Formula & Functional & Magnetic moment per atom [μB per atom] \\
\hline
cubic GaP & r2SCAN meta-GGA & 0.00 \\